RPBE run on Mo1 O6 W1 [C2/m] (remark: doubtful: it includes the strain energy of another functional's geometry) finished: relative energy with respect to the Cmm2 (form 1) polymorph = 81.88 meV atom⁻¹